Sr3InO [Pm-3m]
functional: GGA-PBEsol
remark: without LO-TO splitting
highest Γ-point phonon frequency: 223 cm^-1

Li3F2Cl [P-3m1]
functional: WC
elastic modulus C33: 89.39 GPa
elastic modulus C44: 27.20 GPa
Poisson's ratio ν_H in the Hill approximation: 0.301
longitudinal sound velocity v_l (polycrystalline): 5.681 km s⁻¹
polycrystalline shear wave velocity: 3.032 km s⁻¹
Debye temperature Θ_D from the average sound velocity: 454.0 K